Simulation summary

4H-silicon carbide, S(C) center, polytype 4H, site C_h, q = +2, N_def = 1E20 cm^-3, carrier scattering excluded
functional: PBEsol (partly with r2SCAN force constants) + T-matrix and Boltzmann transport
remark: the same calculation in r2SCAN missed its lab check on dopants that give free carriers; the defect's scattering is probably a little low
average defect scattering rate of 2 THz phonons from the force-constant difference alone: 0.041 ns⁻¹
average defect scattering rate of 3 THz phonons from the force-constant difference alone: 0.23 ns⁻¹
average defect scattering rate of 4 THz phonons from the force-constant difference alone: 0.85 ns⁻¹
average defect scattering rate of 6 THz phonons from the force-constant difference alone: 8.3 ns⁻¹
average defect scattering rate of 8 THz phonons from the force-constant difference alone: 85 ns⁻¹
average defect scattering rate of 12 THz phonons from the force-constant difference alone: 44 ns⁻¹